Computed values

a freestanding (100)-oriented nonpolar Pbcn ZrO2 thin film with a thickness of 6 cation layers (orientation referred to a 5.0 Å × 5.6 Å × 5.2 Å cell, in-plane strain εxx = εyy = +1.5%, uncovered faces) was studied in r²SCAN+rVV10 (remark: not checked against measurements; the Pbcn crystal isn't quite a minimum), where its modulus of the in-plane polar displacement uIP (cations relative to anions, slab centre) equals 0.022 Å and its size of the out-of-plane polar shift between the cation and anion sublattices in the middle of the film equals 0.000 Å.
a freestanding (010)-oriented monoclinic Hf0.5Zr0.5O2 (P21/c) thin film with a thickness of 6 cation layers (alternating Hf/Zr planes, (1×2) surface cell, no adsorbates) was studied in r²SCAN+rVV10 (remark: not checked against measurements), where its modulus of the in-plane polar displacement uIP (cations relative to anions, slab centre) equals 0.050 Å and its size of the out-of-plane polar shift between the cation and anion sublattices in the middle of the film equals 0.006 Å.
a free-standing (100) slab of antipolar orthorhombic (Pbca) HfO2 with 6 cation layers (orientation given for a 10.0 × 5.2 × 5.0 Å bulk cell, 1×2 slab cell, adsorbate-free) was studied in r²SCAN+rVV10 (remark: not checked against measurements), where its modulus of the in-plane polar displacement uIP (cations relative to anions, slab centre) equals 0.103 Å and its size of the out-of-plane polar shift between the cation and anion sublattices in the middle of the film equals 0.001 Å.
a free-standing (111)-cut slab of Pbca TiO2 (brookite) containing 2 layers of metal atoms (Miller indices referred to a 9.2 × 5.4 × 5.1 Å cell, clean surface) was studied in r²SCAN+rVV10 (remark: not checked against measurements), where its modulus of the in-plane polar displacement uIP (cations relative to anions, slab centre) equals 0.043 Å and its size of the out-of-plane polar shift between the cation and anion sublattices in the middle of the film equals 0.016 Å.